DFT results

When Cu2CdSiSe3S in Pmn2_1, No. 31 (elements: metals) is calculated with r²SCAN+rVV10, the energy cost of the most favourable interchange of two atoms of different species is 0.34 eV. When Mg3Fe4V6O24 in P-1, No. 2 is calculated with r²SCAN+U, the energy cost of the most favourable interchange of two atoms of different species is 0.02 eV.